{"compound": "ordered Mg0.25Zn0.75S0.75Se0.25", "space_group": "R3m", "system": "+0.5% uniaxial strain along [1-100]", "method": "PBEsol", "lattice parameter a [Å]": 3.899, "c [Å]": 38.15, "density [g/cm³]": 3.937, "mean NN distance [Å]": 2.353, "min. Se–1NN distance [Å]": 2.412, "largest Se–ligand distance in the first coordination shell [Å]": 2.438}
{"compound": "W2SSe3", "space_group": "P-6m2", "method": "PBE+D3(BJ)", "lattice parameter a [Å]": 3.246, "c [Å]": 25.26, "density [g/cm³]": 9.171, "mean NN distance [Å]": 2.493}